Within r²SCAN, the (100) surface of V5Al3 [I-4m2] (7.4 Å film) is found to have a surface energy of 2.42 J/m2.
The (1 1 0) surface of SrCaO2 (strontium calcium oxide) [P4/mmm, no. 123] (17.4 Å film) was studied in PET-MAD-S 1.6 (machine-learned potential), where its surface energy equals 0.61 J/m2.
Within GGA-PBEsol, a cubic GaV4Se8(0 0 1) slab (15.1 Å film) is found to have a surface energy of 0.36 J/m2.
Within GGA-PBEsol, the (0 0 1) surface of NbCoSi (niobium cobalt silicide) [P4/nmm, no. 129] (18.5 Å film) is found to have a surface energy of 2.61 J/m2.
Within MACE-MPA-0 (machine-learned potential), a Fe2UCSi(1 0 0) slab [Cmcm, no. 63] (5.5 Å film) is found to have a surface energy of 2.21 J/m2.
The (0 0 1) surface of HfTiN (hafnium titanium nitride) [C2/m, no. 12] (4.8 Å film) was studied in HSE (remark: doubtful: it includes the strain energy of another functional's geometry), where its surface energy equals 1.89 J/m2.
Within r2SCAN+SOC, the (100) surface of MgRu2Ge2 [I4/mmm] (4.2 Å film) (remark: doubtful: it includes the strain energy of another functional's geometry) is found to have a surface energy of 1.68 J/m2.
The (1 1 0) surface of Ti-Ta compound Ti8Ta [I4/mmm, no. 139] (12.2 Å film) was studied in r²SCAN, where its surface energy equals 1.77 J/m2.
Within HSE, the (11-20) surface of Hf3TiBi2P2 (hafnium titanium bismuth phosphide) [P3m1, no. 156] (3.8 Å film) (remark: doubtful: it includes the strain energy of another functional's geometry) is found to have a surface energy of 1.03 J/m2.
Within MACE-MPA-0 (machine-learned potential), the (10-10) surface of La3AuAl3Si2 (lanthanum gold aluminum silicide) [P-62m, no. 189] (18.7 Å film) is found to have a surface energy of 0.92 J/m2.
The (10-10) surface of Zr-Ga-Al compound Zr6Ga2Al [P-62m, no. 189] (6.5 Å film) was studied in r2SCAN+SOC (remark: doubtful: it includes the strain energy of another functional's geometry), where its surface energy equals 1.96 J/m2.
Within GGA-PBEsol, the (100) surface of Pd2CuIn [I4/mmm] (8.1 Å film) is found to have a surface energy of 1.55 J/m2.
an Y2SiS(0 0 1) slab [I41/amd, no. 141] (11.3 Å film) was studied in r²SCAN, where its surface energy equals 0.78 J/m2.
The (0 1 0) surface of Na2PtS2 (sodium platinum sulfide) [Immm, no. 71] (13.2 Å film) was studied in rev-vdW-DF2 (remark: doubtful: it includes the strain energy of another functional's geometry), where its surface energy equals 0.51 J/m2.
The (1 1 0) surface of Mn-Fe-Ni compound Mn3FeNi2 [P4/mmm, no. 123] (4.0 Å film) was studied in PET-OMat-S (machine-learned potential), where its surface energy equals 1.98 J/m2.
The (0 1 0) surface of In2MnZr2S6 (indium manganese zirconium sulfide) [C2/m, no. 12] (5.4 Å film) was studied in GGA-PBEsol (remark: not the ground state; doubtful), where its surface energy equals 1.05 J/m2.
The (0 1 0) surface of Sr-Ga-Al compound SrGa2Al [Pnma, no. 62] (10.4 Å film) was studied in GGA-PBEsol, where its surface energy equals 0.98 J/m2.
Within LDA, the (10-10) surface of Sc3FeIn3Ge2 (scandium iron indium germanide) [P-62m, no. 189] (6.1 Å film) (remark: doubtful: it includes the strain energy of another functional's geometry) is found to have a surface energy of 1.25 J/m2.
Within GGA-PBEsol, an IrSrBN(1 0 0) slab [P4/nmm, no. 129] (13.1 Å film) is found to have a surface energy of 1.68 J/m2.
Within LDA, a Ba2NF(10-10) slab [R-3m, no. 166] (3.4 Å film) (remark: doubtful: it includes the strain energy of another functional's geometry) is found to have a surface energy of 0.96 J/m2.
Within HISS, the (0 0 1) surface of LiBeN (lithium beryllium nitride) [P21/c, no. 14] (11.8 Å film) (remark: doubtful: it includes the strain energy of another functional's geometry) is found to have a surface energy of 2.78 J/m2.
Within HSE, the (1 0 0) surface of Ca3Ir2B (calcium iridium boride) [C2/c, no. 15] (9.0 Å film) (remark: doubtful: it includes the strain energy of another functional's geometry) is found to have a surface energy of 1.05 J/m2.
The (1 1 0) surface of V-Ni-Al compound VNi2Al [P4/mmm, no. 123] (3.7 Å film) was studied in r²SCAN (remark: doubtful: it includes the strain energy of another functional's geometry), where its surface energy equals 2.14 J/m2.
The (10-10) surface of Mg-La-Au-In compound Mg3La3AuIn2 [P-62m, no. 189] (13.3 Å film) was studied in PET-OMat-S (machine-learned potential), where its surface energy equals 0.85 J/m2.